## Si(110) covered with hydrogen except at the reacting site, band of the bend of SiH bonded to three Si (4 modes per cell) beside the reacting site before the step AsH3(g) → AsH2* + H* (at two bonded surface atoms (bare Ge and bare Ge)), A_cell = 1.3 nm²
r2SCAN+rVV10 results
harmonic band position averaged over modes with intensities as weights: 626 cm^-1
harmonic wavenumber with deuterium substituted for hydrogen: 468 cm^-1

## TiC (space group Fm-3m), N trapped at a vacancy of C, N next to 6 Ti
r2SCAN results
shortest nitrogen-titanium distance: 2.16 Å
distance from N to the nearest ideal C lattice site (vacant): 0.00 Å

## rutile (TiO2)_16 cell with Zn occupying 1 of the Ti sites and 1 of the interstitial sites, lowest-energy configuration found, relaxed to zero stress, space group Cm
r2SCAN+rVV10 results
remark: not checked against measurements; the rutile cell can't hold a distortion that may lower it
ECN of Zn: 4.7
maximum displacement d_max of O from its ideal site: 0.22 Å

## amorphous Al2O3 film on amorphous In3GaZn2O8, O atom (bonded to 2 Al at 1.82 to 1.91 Å, 1 In at 2.16 Å and 1 Zn at 2.18 Å; 2.5 Å from the defect's centre; 0.6 Å into the amorphous Al2O3 from the interface) at an O vacancy (charge +2; 0.4 Å into the amorphous Al2O3 from the interface) in a stack
HSE06 ΔSCF results
remark: atoms' shifts narrowly missed their lab check; one small model of the interface; includes a wider rearrangement of the stack
defect-induced shift in the O 1s binding energy of the same atom: 0.50 eV

## a-SiO2 with a free-OH surface coverage of 1.4 groups/nm², etch step (*O)2SiF2 + HF(g) + NH3(g) → (*O)SiF3 + *OH + NH3(g) (HF breaking the Si-O back bond, with NH3 as the proton's relay; once the site has reacted with 1 HF), at the silicon atom that originally has 1.58 and 1.58 Å Si-F bonds and 1.59 and 1.61 Å Si-O bonds, losing the 1.59 Å bond, 1.45 nm² per cell
HSE06-D3(BJ)//r2SCAN+rVV10 results
remark: one patch of a glass that a learned potential made; one site of one small amorphous model; the surface is metastable, as it has a lower form
computed band gap of the thin slab before the reaction step, including surface states: 7.12 eV
vacuum-referenced highest occupied eigenvalue of the slab prior to the step: -9.14 eV
slab LUMO energy vs. vacuum before the reaction step: -2.01 eV

## pre-reaction complex of the gas-phase protolysis TiCl4 + CH3CH2OH → Ti(CH3CH2O)Cl3 + HCl, singlet spin state
r2SCAN-D4//ωB97X-D3(BJ) results
remark: not checked against measurements
ΔH(298 K) relative to separated reactants: -50.0 kJ/mol

## short-circuited RuAl(110)/HfO2(001)/RuAl(110) capacitor with a ferroelectric Pca2_1 film, 8 cation planes thick, CsCl-type RuAl strained to fit the film, abrupt single-domain model, polarization counted from cubic fluorite, polarized from bottom to top, with one O moved from the film's outermost layer into the electrode at the bottom interface, one per 79 Å², neutral cell
LDA on r2SCAN+rVV10 geometries results
remark: the same calculation in r2SCAN+rVV10 missed its lab check
film-to-electrode O transfer energy ΔE: 2.12 eV

## Al3Ni2 (space group P-3m1), freestanding 0.8 nm (11-20) film, 4-layer slab
r2SCAN results
separation of atomic planes 1 and 2 from the top after relaxation: 1.974 Å
separation of atomic planes 2 and 3 from the top after relaxation: 2.004 Å
separation of atomic planes 3 and 4 from the top after relaxation: 1.974 Å

## C diffusion along the coincidence interface of Cu(111) with Ta-terminated WC-type TaN(0001), matched at 4:3 surface cells, rotated by 30°, TaN strained by -0.6% and -0.6%
r2SCAN results
remark: this method missed its lab check; an idealized interface
energy of substitutional C relative to the lowest-energy C configuration there: 0.62 eV

## gas-phase ion-pair formation e⁻ + SbCl3(NHMe2) → SbCl2(NHMe2)⁺ + Cl⁻ + e⁻
r2SCAN-D4//ωB97X-D3(BJ) results
remark: not checked against measurements
thermodynamic threshold energy at 0 K: 6.07 eV

## amorphous In-Ga-Zn oxide (In:Ga:Zn = 3:1:1), In atom (bonded to 6 O at 2.10 to 2.35 Å), defect-free, quenched sample 8
r2SCAN results
remark: such values missed their lab check, which had only other elements; a learned potential made the glass
C_Q(¹¹⁵In): -197 MHz
asymmetry parameter η of the electric field gradient tensor: 0.69

## In2O3 (amorphous), O atom (bonded to 3 In; 3.35 Å from the defect) at interstitial H (charge +1; as a hydroxyl; nearest metals In at 2.5 Å, In at 2.6 Å, In at 2.6 Å, In at 3.0 Å and In at 3.4 Å)
HSE06 on r2SCAN geometries results
remark: such values missed their lab check; a learned potential made the glass
¹⁷O quadrupolar coupling constant C_Q: 6.32 MHz

## O vacancy with added N near the interface of monoclinic HfO2(001) on amorphous SiO2, 0.5 Å from interface 2, on the monoclinic HfO2 side
TASK results
remark: one site in one model; shallow levels aren't counted
equilibrium defect charge state for EF at the monoclinic HfO2 VBM: 2 e
stable charge with the Fermi level at the CBM of monoclinic HfO2: -1 e

## TaB2 (space group P6/mmm), Ru on Ta's site
optB86b-vdW on r2SCAN geometries results
remark: not checked against measurements
heat of solution of ruthenium (references: bulk Ru and bulk Ta): 1.90 eV

## amorphous phase of Zn2SiO4, reaction Si-O + NH3 → Si-NH2 + H-O of one molecule with one Si-O bond, breaking one 1.65 Å bond picked to give a low-energy product, where the target Si has 4 bonds to O and the outgoing O has 1 to Si and 2 to Zn, the breaking one meeting the others at 119° and 123°
PBE0-D3(BJ) on r2SCAN+rVV10 geometries results
remark: barely checked against measurements; a learned potential made the glass; other bonds change too; probably about 0.2 eV too low, to judge by coupled cluster on molecules; the search is unsure in glasses with a metal; includes the molecule's move from another atom, where it may react more easily
Ea (from the molecule's lowest state next to the bond): 0.38 eV

## Ga2O3 (amorphous), Ga atom (with a share of the trapped electrons; neighbours O at 1.91, 1.91 and 1.92 Å; nearest metal Ga at 2.53 Å; 1.49 Å from the defect) at an O vacancy with one H 3.0 Å away (charge -1; as H on metal; the missing O was bonded to 3 Ga; the metals nearest to the vacant site are Ga at 1.5 Å, Ga at 1.8 Å, Ga at 2.3 Å, Ga at 3.2 Å and Ga at 3.5 Å)
HSE06 on r2SCAN geometries results
remark: such values missed their lab check; a learned potential made the glass; metals trap two of the electrons
⁷¹Ga quadrupolar coupling constant C_Q: -25.1 MHz
asymmetry parameter η of the electric field gradient tensor: 0.20